First-principles data

crystal, space group, case, method, remark, result
Pd1 Sn3 Sr1, I4mm, "Ba_Sr, 1 in 5", PBEsol, -, density of states within about 0.4 eV of the Fermi level 0.328 states/eV per atom
NiPdSn8, C222, -, r2SCAN, -, density of states within about 0.4 eV of the Fermi level 0.390 states/eV per atom; energy of mixing from PdSn4 and NiSn4 in the Ccce structure -0.474 meV/atom
ScGaAlN3, Cmc21, "neutral Sc-on-Al antisite, 24-atom cell, from the pure elements", PET-MAD-S 1.6 (machine-learned potential), -, formation energy -0.18 eV
O2 Sn1 Sr1, Pmmn, -, PBEsol, doubtful, static dielectric constant 9.5